formula & space group & system & method & remark & migration energy at -2% biaxial strain in the (001) plane for the most favorable orientation [eV] \\
\hline
zinc-blende GaP & F-43m & Ge migration by the vacancy mechanism, path: the lowest for long-range travel, on Ga's site, paired with a vacancy of Ga, charge -2 & DFT (r2SCAN) & it may have changed its form; not checked against measurements & 2.132 \\